Calculations on the (120) NaLaRh2O6 surface (Pmn2_1) with r2SCAN meta-GGA yield a γ_surf of 1.29 J m⁻². Calculations on the (0001) surface of KTi2SbO6 (P-3) with r2SCAN meta-GGA yield a γ_surf of 0.03 J m⁻². With r2SCAN meta-GGA, we obtain for the (10-10) surface of BiIn2GaO5 (P-6m2) a γ_surf of 0.96 J m⁻². With r2SCAN meta-GGA, we obtain for the (100) surface of Li2O (Pnma) a γ_surf of 0.81 J m⁻². With r2SCAN+rVV10, we obtain for the (012) ordered ReSe0.5S1.5 surface (P-1) a γ_surf of 0.78 J m⁻². Calculations on the (10-14) AgBiTi2O6 surface (R3) with r2SCAN meta-GGA yield a γ_surf of 0.91 J m⁻². Calculations on the (10-11) ScAlTeO6 surface (P321) with r2SCAN meta-GGA (remark: may be polar) yield a γ_surf of 1.39 J m⁻². Calculations on the (001) RuPtAl2 surface (P4/mmm) with r2SCAN meta-GGA yield a γ_surf of 2.28 J m⁻². With r2SCAN+U, we obtain for the (110) surface of Na2MgMnF6 (P21/c) a γ_surf of 0.62 J m⁻². Calculations on the (11-23) Cu2Be13Te14 surface (R3m) with r2SCAN+rVV10 yield a γ_surf of 0.59 J m⁻². With r2SCAN meta-GGA, we obtain for the (102) TaW2Si6 surface (I4/mmm) a γ_surf of 2.45 J m⁻². Calculations on the (10-13) Mn3Ni2Zn surface (P-3m1) with r2SCAN meta-GGA yield a γ_surf of 1.84 J m⁻².